Computed values

At the RPBE//rev-vdW-DF2 level, the elementary step CH2C(CH2)NH* + * → CH2C(CH2)N* + H* on Cu(111) (remark: not checked against measurements) shows a reaction energy for separately adsorbed reactants and products of 0.73 eV.

According to r2SCAN+rVV10//rev-vdW-DF2, Cl loss from SiClN(CH3)2* to give SiN(CH3)2* and Cl* on Si-terminated C49-TiSi2(021) (a axis shortest, b axis longest) (remark: the same calculation in rev-vdW-DF2 missed its lab check) has an ETS − EIS, with the adsorbed reactant as initial state of 0.68 eV.

According to a collision-limit estimate on ωB97M-V//PBE0-D3(BJ), the gas-phase reaction AsMe2(NCO) → AsMe2 + NCO (remark: not checked against measurements) has an upper bound on log10(k∞/s⁻¹) at 200 °C of -18.8, an upper bound on log10(k∞/s⁻¹) at 300 °C of -12.3 and an upper bound on log10(k∞/s⁻¹) at 400 °C of -7.8.

At the HSE06 level, a C interstitial (C_i) in monoclinic ZrO2 (P21/c) (charge +1, spin 1/2, about C1 symmetry, nucleus: Zr with 7 O at 2.07 to 2.37 Å and 1 C at 2.34 Å, 2.34 Å from the atom with the most spin) (remark: this charge is never the stable one; the isotropic part lacks core polarization) shows a ⁹¹Zr dipolar hyperfine term T (A∥ = a_iso + 2T) of -0.62 MHz.

At the DD-PBE0 level, N on O's site in amorphous In-Ga oxide (In:Ga = 1:2) (at an O site originally bonded to Ga at 1.84 Å, In at 2.11 Å, In at 2.19 Å) (remark: a learned potential made the glass; not checked against measurements, and a related check on crystals missed; a single hole may be bound too weakly; one site in one model) shows a (0/−) defect level below the bottom of the conduction band of 1.46 eV and a (0/−) defect level above the top of the valence band of 2.63 eV.

At the r2SCAN level, the Cl_Sc substitutional defect at the coincidence interface between Al3Sc(111) and O-terminated SiO2(0001) (α-quartz) (one solute atom per 0.87 nm², matched at 3:4 surface cells, rotated by 30°, SiO2 strained by 1.7% and 1.7%) (remark: not checked against measurements; an idealized interface, with no sites tried inside the SiO2; the partner has distorted; a lower structure may exist; the solute relaxes over 1 Å off that site) shows an energy change on moving the solute from a substitutional site in bulk Al3Sc to the most stable segregation site of -4.08 eV.

At the RPBE + harmonic transition-state theory on rescaled rev-vdW-DF2 geometries and vibrations level, migration of the H atom deeper into Al at its (111) surface (2.0 H atoms/nm², from its most stable site on the surface to that up to 2.15 Å deep, no tunneling) shows a log₁₀[k(200 °C)/s⁻¹] of 7.4, a log₁₀[k(300 °C)/s⁻¹] of 8.4 and a log₁₀[k(400 °C)/s⁻¹] of 9.1.

At the HSE06 on r2SCAN geometries level, GaAs (space group F-43m) doped with 6.9×10²⁰ cm⁻³ S occupying 3.12% of the As sublattice (periodic array of neutral dopants, at the undoped r2SCAN lattice, no spin-orbit coupling) (remark: not checked against measurements) shows a band velocity at EF normalised to the undoped value after correction for band folding by the dopant array of 0.94, a Fermi-surface spectral weight of the unfolded band of 72 %, a S-derived fraction of the band at the Fermi level EF of 5.7 % and a band weight on replaced host atom (undoped, at FS) of 1.3 %.

According to HSE06 on r2SCAN+rVV10 geometries, P21/c monoclinic ZrO2 with cation-site Sc (3.12%) and anion-site F (1.56%) (stress-free, one quasi-random Zr31ScO63F cell) (remark: not checked against measurements) has a highest occupied level relative to that of the polar Pca2_1 phase, aligned at the anions of 0.00 eV and a conduction-band-minimum shift from the polar Pca21 phase's value, anion-aligned of -0.28 eV.

According to r2SCAN ΔSCF on r2SCAN+rVV10 geometries, a Si atom (in C3H7Cl2Si; bonded to C and 2 Cl, and to 2 O of the surface) of the adsorbed product of the step O-H* + Si(nPr)Cl3 → O-Si(nPr)Cl2* + HCl on surface-hydroxylated m-HfO2(-111) (2.3 OH_t and 2.3 OH_br per nm²) (coverage 0.76 per nm²) (remark: its lab check passed, but had no case like this; the product may have lower forms) has a Si 2p3/2 core-electron binding energy (CEBE) from the adsorbate-free substrate's vacuum level on a scale anchored to one measured line of 106.88 eV.

According to HSE06, Ga on Si's site next to interstitial C in diamond cubic Si (Fd-3m) (charge 0, spin 1/2, about C2v symmetry) has a total spin population on the C atoms of 0.62 electrons, a total spin population on the Ga atoms of 0.00 electrons and a total spin population on the Si atoms of 0.39 electrons.

According to rev-vdW-DF2//r2SCAN+rVV10, the reaction Zr* + 4 F* + 2 HNMe2(g) → Zr vacancy + ZrF2(NMe2)2(g) + 2 HF(g) at a top Zr atom (originally bonded to already come out onto the surface, 6.4 Å from its site, and has 6 F) on F-covered monoclinic ZrO2(-111), 18.0 F atoms/nm² (in a rebuilt form of the surface, 1.33 nm² cell) (remark: r2SCAN+rVV10 missed its lab check on which materials etch; the surface has many rebuilt forms, and lower ones may exist; the surface is metastable, as it has a lower form) has a ΔE_rxn per atom removed (overall reaction) of 4.23 eV.

At the B3LYP-D4/C-PCM level, the first transition state in the aqueous cleavage of the Ge-O bond of GeH2(GeH3)-OH (a cluster model of germanium) by H2O2 (keeping its O-O bond) (3 further explicit waters, etchant at 1 mol/L, associative path; at this point: Ge-O forms and 2 H transfers) shows a germanium–oxygen separation along the bond to the leaving group of 1.981 Å, an abs(ν_imag) of 236 1/cm, a d(Ge–O) of the forming bond of 2.155 Å and a bond angle between the attacking and departing groups of 172 °.

At the RPBE ΔSCF on r2SCAN+rVV10 geometries level, a C atom (in C6H15NSi; bonded to H, N and 2 C; one of 2 alike) of reacted SiH3(NiPr2) (split into C6H16NSi (on N and Ta) and H (on Ta)) on clean, distorted cubic TaN(100) surface (coverage 0.65 per nm²) (remark: its lab check passed, but had no case like this; the thin slab distorts; the surface is metastable, as it has a lower form; the slab is probably too thin, so it may be 0.4 eV off; other products may be lower) shows a C 1s binding energy (referenced to the Fermi level, calibrated to one measured line) of 286.32 eV.

According to HSE06 on r2SCAN geometries, an ordered alloy formed by replacing 1 out of every 4 Al atoms with Ga in AlN (P63mc) (wurtzite structure, neutral Al3GaN4 cell of symmetry P3m1, Ga fills whole (0001) planes, in shear on (10-10) along [-12-10], other stresses relaxed) (remark: on a coarse k-mesh that may miss the band edges) has a band gap at the r2SCAN peak stress (highest occupied to lowest unoccupied level, zero if the solute adds carriers) of 3.91 eV.

At the PBEsol level, rutile TiO2 with 2 Ga for Ti and 1 O vacancy in 8 formula units (lowest arrangement found, (001) film at +2% biaxial strain, space group P1) (remark: not checked against measurements) shows a strain energy with respect to the stress-free structure of 20.8 meV per formula unit and a mean in-plane stress σ∥ (tension positive) of 5.0 GPa.

At the TASK level, a •N≡Ga3 center near the interface of Al2O3 on GaN(0001) (1.3 Å into the GaN from interface 2, the N face, (000-1), of GaN against Al2O3) (remark: one site in one model; shallow levels aren't counted) shows a thermodynamically stable charge state for EF at the GaN valence band maximum of 0.00 e and a q (EF at GaN CBM) of -1 e.

At the r2SCAN level, O-site S at the (11-20) prism-plane stacking fault in ZnO (P63mc) (with a shift of 1/2[1-101], charge 0) shows a sulfur Bader net charge at the nearest site to the fault plane of -1.03 e, a shortest interatomic distance from S at the site adjacent to the fault plane (closest site) of 2.237 Å, a Bader charge of S far from the fault of -1.00 e, a nearest-neighbor distance of S far from the fault of 2.243 Å and a ΔV_rel at a site remote from the fault plane of 11.9 Å³.

At the LAK on r2SCAN geometries level, an O atom (bonded to 1 In, 1 Ga and 1 Zn; 3.39 Å from the defect) at interstitial H (charge +1; as a hydroxyl; nearest metals In at 2.5 Å, In at 2.6 Å, Zn at 2.7 Å, In at 2.8 Å and Zn at 2.8 Å) in amorphous mixed oxide of indium, gallium and zinc in the atomic proportions 1:1:2 (remark: such values missed their lab check; a learned potential made the glass) shows a C_Q(¹⁷O) of 3.80 MHz.

According to r2SCAN+rVV10, Hf0.5Zr0.5O2 in space group Pca2₁ (No. 29) ((111) film at -3% biaxial strain, one quasi-random Hf16Zr16O64 cell, uniform polarization reversal through the tetragonal structure) (remark: this method missed its lab check; the tetragonal structure is distorted; real films switch at far lower fields) has a forward-switching intrinsic Ec, from the steepest gradient of the energy–polarization path of 11.7 MV/cm and an intrinsic coercive field from the maximum slope of the switching path, backward of 10.2 MV/cm.

According to r2SCAN, a Ga atom (neighbours O at 1.84, 1.90 and 1.91 Å; nearest metal Ga at 2.82 Å; 1.92 Å from the defect) with the most spin in its sphere at an O vacancy holding one H (charge 0; as H on metal; the missing O was bonded to 3 Ga; nearest metals Ga at 1.7 Å, Ga at 1.9 Å, Ga at 2.2 Å, Zn at 3.1 Å and Ga at 3.1 Å) in amorphous ternary oxide containing gallium and zinc in a mole ratio of 2 to 1 (remark: not checked against measurements; a learned potential made the glass; this method's Ga and In couplings were 30 to 70% too small in two measured radicals; the isotropic part lacks core polarization; this form is never the stable one in HSE06) has a Fermi contact term of the ⁶⁹Ga nucleus of 2458 MHz, a smallest-magnitude principal component of the ⁶⁹Ga HFC tensor of 2390 MHz, an intermediate-magnitude principal value of the ⁶⁹Ga hyperfine tensor of 2391 MHz and a largest-magnitude principal value of the ⁶⁹Ga hyperfine tensor of 2591 MHz.

At the LAK ΔSCF on r2SCAN geometries level, an O atom (bonded to 4 Hf at 2.09 to 2.26 Å; 3.6 Å into the amorphous HfO2 from the electrode's outer plane) in a stack of W(110)/a-HfO2/W(110) stack with 6.2 extra O atoms per nm² (remark: atoms' shifts narrowly missed their lab check; one small model of the interface; the stack has a lower, rebuilt form; the shift's zero is unsure by a few tenths of an eV) shows an O 1s CLS vs. mean BE in a-HfO2 at 3–5.5 Å from the metal of -0.07 eV.

At the detailed balance with unit sticking on RPBE//rev-vdW-DF2 level, C2H2 adsorbed on the Si-terminated HfSi(210) surface (b < c < a) (remark: the same calculation in rev-vdW-DF2 missed its lab check on binding energies) shows a desorption rate constant at 200 °C, log10(k/s⁻¹) of 0.5, a desorption rate constant at 300 °C, log10(k/s⁻¹) of 3.4 and a desorption rate constant at 400 °C, log10(k/s⁻¹) of 5.4.

At the r2SCAN + transition-state theory with a kT/h prefactor level, a regular Al-O bond near the interface of Al2O3 on cation-terminated In0.5Ga0.5As(001) (1.3 Å into the amorphous Al2O3 from interface 1, the upper cation-terminated (001) face of In0.5Ga0.5As against Al2O3, total charge 0, reaction: among the atoms of Al-O + H2, a step that breaks Ga-O, O-Al, O-Al and H-H and forms Ga-H, In-O and O-H) (remark: one path at one site in one model; a more direct path may be much lower; not checked against measurements) shows a common logarithm of the zero-point-corrected back-reaction rate in s⁻¹ at 125 °C of 1.3 and a common logarithm of the zero-point-corrected back-reaction rate in s⁻¹ at 400 °C of 6.3.

According to DD-RSH-CAM, Y-site Cu (Cu_Y) in YAl3N4 (Cm) (an ordered alloy) (remark: a further charge may be stable; this method missed its lab check) has a highest stable charge state of 4 e and a q_min (lowest stable charge state) of -1 e.

According to r2SCAN+rVV10//rev-vdW-DF2, transfer of C6H6 from adsorbed Ru(C6H6) to the Ru(0001) surface, leaving a Ru adatom (remark: the same calculation in rev-vdW-DF2 missed its lab check; DFT didn't follow the whole path) has an ETS − EIS, with the adsorbed reactant as initial state of 0.64 eV.

According to transition-state theory on optB88-vdW//r2SCAN+rVV10 (no better than guessing on published processes), the initial uptake of (cyclopentadienyl)tris(dimethylamido)hafnium after the inhibitor acetylacetone (enol) (100 Pa; a full layer wherever it stays) on bare W(110) versus amorphous SiO2 with 4.1 OH per nm² (precursor at 10 Pa) (remark: r2SCAN+rVV10 missed its lab check on sticking probabilities; first steps on ideal surfaces, not a film's selectivity; one patch of a glass that a learned potential made; the slab has a lower form; this approach missed its lab check on selectivity; uptake on W(110) may be too low) has a log10 of the uptake selectivity for W(110) over SiO2 (ratio of rates) at 150 °C of -26.9, a log10 of the uptake selectivity for W(110) over SiO2 (ratio of rates) at 250 °C of -23.9 and a log10 of the uptake selectivity for W(110) over SiO2 (ratio of rates) at 350 °C of -21.8.

According to ωB97M-V/C-PCM//B3LYP-D4, the aqueous cleavage of the Si-O bond of SiF-O at a corner of the cage Si4O6, whose other corners bear H (a cluster model of SiO2) by water (3 further explicit waters, in pure water, associative path) (remark: this method missed its lab check; the change with temperature is unreliable) has a per-bond log10 TST rate (rate in s⁻¹) in water alone at T = 80 °C of 6.2 and a per-bond log10 TST rate (rate in s⁻¹) in water alone at T = 160 °C of 5.8.

At the r2SCAN + a Boltzmann size-effect model level, CrB-type CaSi (Cmcm) ((001) top surface, current in that plane and perpendicular to [100], single crystal with fully diffuse surfaces) (remark: not checked against measurements; its bulk resistivity comes from a calculation that missed its lab check) shows a resistivity of a 5 nm wide square wire at 295 K of 181 micro-ohm cm, a resistivity of a 10 nm wide square wire at 295 K of 123 micro-ohm cm and a resistivity of a 20 nm wide square wire at 295 K of 93.2 micro-ohm cm.

According to optB88-vdW//rev-vdW-DF2, the reaction Mo((CH3)3CN)2Cl2* → Mo(CH3C(CH2)(CH3)N)((CH3)3CN)Cl2* + H* on Mo(110) precovered with 6.8 N per nm² (1.75 nm² cell) (remark: this method puts whole depositions too far uphill; the surface itself rearranges; the layer rearranges into a higher form than its reference, and a lower one may exist; it may split as it lands) has a reaction energy for separately adsorbed reactants and products of -0.18 eV.

At the optB88-vdW//r2SCAN+rVV10 level, MoCl5 adsorbed on clean TiN(100) (1.16 nm² cell) (remark: not checked against measurements) shows an energy of molecular adsorption, with negative values meaning bound of -5.89 eV.

At the r2SCAN + T-matrix and Boltzmann transport level, P-site S (S_P) in zinc blende InP (F-43m) (charge +1, no free-carrier scattering, 1e20 defects/cm³, 300 K, relaxation-time approximation) (remark: this method missed its lab check on dopants that give free carriers; the defect's scattering is probably a little low) shows a frequency at which the cumulative κL reaches 50% of its total of 1.4 THz and a Λph at 50% cumulative κph of 500 nm.